DFT results

At the r2SCAN meta-GGA level, La4Rh2Au in I-42d shows a 450 nm reflectance of 51 %, a 550 nm reflectance of 49 %, a 633 nm reflectance of 54 % and a 650 nm reflectance of 54 %.

According to r2SCAN meta-GGA, Rb2PaO4 in I4/mmm has a 450 nm reflectance of 13 %, a 550 nm reflectance of 17 %, a 633 nm reflectance of 12 % and a 650 nm reflectance of 12 %.

At the r2SCAN meta-GGA level, Ca2Ga2Ge in C2/m shows a 450 nm reflectance of 55 %, a 550 nm reflectance of 56 %, a 633 nm reflectance of 52 % and a 650 nm reflectance of 52 %.

At the r2SCAN meta-GGA level, CaAu2Zn10 in Fmmm shows a 450 nm reflectance of 66 %, a 550 nm reflectance of 72 %, a 633 nm reflectance of 76 % and a 650 nm reflectance of 76 %.

According to r2SCAN meta-GGA, Sr2Pd5Sb2 in P4/mmm has a 450 nm reflectance of 50 %, a 550 nm reflectance of 47 %, a 633 nm reflectance of 41 % and a 650 nm reflectance of 39 %.

At the r2SCAN meta-GGA level, La2Rh2Sn in C2/c shows a 450 nm reflectance of 49 %, a 550 nm reflectance of 49 %, a 633 nm reflectance of 52 % and a 650 nm reflectance of 52 %.

At the r2SCAN meta-GGA level, tungsten digermanide in I4/mmm shows a 450 nm reflectance of 59 %, a 550 nm reflectance of 56 %, a 633 nm reflectance of 57 % and a 650 nm reflectance of 58 %.

According to r2SCAN meta-GGA, SrPd2Ge in Pnma has a 450 nm reflectance of 46 %, a 550 nm reflectance of 49 %, a 633 nm reflectance of 46 % and a 650 nm reflectance of 45 %.

At the r2SCAN+rVV10 level, Sr2CaAuN in P4/mmm shows a 450 nm reflectance of 26 %, a 550 nm reflectance of 17 %, a 633 nm reflectance of 21 % and a 650 nm reflectance of 21 %.

According to r2SCAN meta-GGA, WPd3Pt4 in I4/mmm has a 450 nm reflectance of 64 %, a 550 nm reflectance of 64 %, a 633 nm reflectance of 70 % and a 650 nm reflectance of 70 %.

At the r2SCAN meta-GGA level, CoIr2Ge4 in C2/m shows a 450 nm reflectance of 45 %, a 550 nm reflectance of 48 %, a 633 nm reflectance of 46 % and a 650 nm reflectance of 46 %.

According to r2SCAN meta-GGA, YPdPtSi2 in P4/nmm has a 450 nm reflectance of 36 %, a 550 nm reflectance of 43 %, a 633 nm reflectance of 50 % and a 650 nm reflectance of 52 %.

At the r2SCAN meta-GGA level, Al5Se8 in F-43m shows a 450 nm reflectance of 21 %, a 550 nm reflectance of 17 %, a 633 nm reflectance of 14 % and a 650 nm reflectance of 14 %.

According to r2SCAN meta-GGA, BaZn2 in Imma has a 450 nm reflectance of 62 %, a 550 nm reflectance of 56 %, a 633 nm reflectance of 53 % and a 650 nm reflectance of 53 %.

According to r2SCAN meta-GGA, La3PdN in Pnma has a 450 nm reflectance of 32 %, a 550 nm reflectance of 44 %, a 633 nm reflectance of 50 % and a 650 nm reflectance of 50 %.

At the r2SCAN meta-GGA level, Fe4Pd5Pt in P4/mmm shows a 450 nm reflectance of 60 %, a 550 nm reflectance of 63 %, a 633 nm reflectance of 66 % and a 650 nm reflectance of 66 %.

At the r2SCAN+rVV10 level, La6As2PTe3 in C2/m shows a 450 nm reflectance of 28 %, a 550 nm reflectance of 28 %, a 633 nm reflectance of 21 % and a 650 nm reflectance of 19 %.

According to r2SCAN meta-GGA, HfTiCr4 in F-43m has a 450 nm reflectance of 62 %, a 550 nm reflectance of 66 %, a 633 nm reflectance of 69 % and a 650 nm reflectance of 69 %.

According to r2SCAN meta-GGA, AgMn2S4 in Fd-3m has a 450 nm reflectance of 33 %, a 550 nm reflectance of 31 %, a 633 nm reflectance of 30 % and a 650 nm reflectance of 31 %.

According to r2SCAN meta-GGA, ZrVAl6 in P4/mmm has a 450 nm reflectance of 55 %, a 550 nm reflectance of 55 %, a 633 nm reflectance of 50 % and a 650 nm reflectance of 49 %.

According to r2SCAN meta-GGA, LaIr2Zn9 in I4_1/amd has a 450 nm reflectance of 57 %, a 550 nm reflectance of 57 %, a 633 nm reflectance of 61 % and a 650 nm reflectance of 62 %.

According to r2SCAN meta-GGA, Sr3Pt2Si4 in C2/m has a 450 nm reflectance of 36 %, a 550 nm reflectance of 47 %, a 633 nm reflectance of 45 % and a 650 nm reflectance of 44 %.

According to r2SCAN meta-GGA, Ba2RhZrO6 in Fm-3m has a 450 nm reflectance of 17 %, a 550 nm reflectance of 15 %, a 633 nm reflectance of 18 % and a 650 nm reflectance of 18 %.

According to r2SCAN meta-GGA, SrNiRhAs2 in P4/nmm has a 450 nm reflectance of 35 %, a 550 nm reflectance of 52 %, a 633 nm reflectance of 55 % and a 650 nm reflectance of 56 %.

According to r2SCAN+rVV10, AuGe2S2 in C2/m has a 450 nm reflectance of 37 %, a 550 nm reflectance of 37 %, a 633 nm reflectance of 37 % and a 650 nm reflectance of 37 %.

At the r2SCAN meta-GGA level, TaPd2Pt in I4/mmm shows a 450 nm reflectance of 57 %, a 550 nm reflectance of 53 %, a 633 nm reflectance of 52 % and a 650 nm reflectance of 51 %.

According to r2SCAN meta-GGA, Sc4GaC2Bi in P-6m2 has a 450 nm reflectance of 41 %, a 550 nm reflectance of 49 %, a 633 nm reflectance of 51 % and a 650 nm reflectance of 52 %.

According to r2SCAN meta-GGA, Ca2Pt4InAl3 in P-4m2 has a 450 nm reflectance of 59 %, a 550 nm reflectance of 66 %, a 633 nm reflectance of 68 % and a 650 nm reflectance of 69 %.

At the r2SCAN meta-GGA level, YHfAu4 in P4/mmm shows a 450 nm reflectance of 47 %, a 550 nm reflectance of 51 %, a 633 nm reflectance of 50 % and a 650 nm reflectance of 49 %.

At the r2SCAN+rVV10 level, In6GaBi2 in C2/m shows a 450 nm reflectance of 80 %, a 550 nm reflectance of 81 %, a 633 nm reflectance of 82 % and a 650 nm reflectance of 82 %.

At the r2SCAN meta-GGA level, holmium digallide in P6/mmm shows a 450 nm reflectance of 43 %, a 550 nm reflectance of 46 %, a 633 nm reflectance of 52 % and a 650 nm reflectance of 53 %.

According to r2SCAN meta-GGA, Y6Ir5Ag in Immm has a 450 nm reflectance of 36 %, a 550 nm reflectance of 47 %, a 633 nm reflectance of 58 % and a 650 nm reflectance of 60 %.